According to PET-OMat-S (machine-learned potential), Ga2Al2AsSb3 (No. 156) has an enthalpy of formation of -0.16 eV atom⁻¹.
At the LDA level, delafossite PdCoO2 (R-3m) (+3.6% shear strain between [11-20] and [1-100]) shows an average DOS within approximately ±0.2 eV of the Fermi level of 0.258 states/eV per atom and a Fermi-surface average of vF of 3.443 10⁵ m/s.